monoclinic Ga2O3, K_Ga defect, charge -1, spin 1/2, on the Ga site with 6 O at a mean 2.00 Å, about C1 symmetry, nucleus: K with 7 O at 2.29 to 2.99 Å, part of the defect, 2.35 Å from the atom with the most spin | DD-PBE0 on HSE06 geometries (remark: this charge is never the stable one; the isotropic part lacks core polarization) | isotropic ³⁹K hyperfine coupling a: 9.40 MHz | anisotropic ³⁹K hyperfine constant b (A∥ = a + 2b): 4.84 MHz
quartz (SiO2) in P3_221, K_i-Ga_Si pair, charge +1, spin 1/2, about C1 symmetry, nucleus: K with 8 O at 2.42 to 3.07 Å, part of the defect, 3.27 Å from the atom with the most spin | PBEsol on HSE06 geometries (remark: HSE06, which gave the structure, may spread the hole too far; the isotropic part lacks core polarization) | isotropic ³⁹K hyperfine coupling a: -0.22 MHz | anisotropic ³⁹K hyperfine constant b (A∥ = a + 2b): 0.05 MHz